[DFT-LDA] antipolar orthorhombic (Pbca) ZrO2, clamped to the polar phase's (011) plane at +3% biaxial strain, in its own lowest orientation (remark: not checked against measurements): pseudocubic lattice parameter, shortest axis = 4.993 Å, intermediate pseudo-cubic cell parameter = 5.059 Å, length of the longest pseudocubic cell edge = 5.370 Å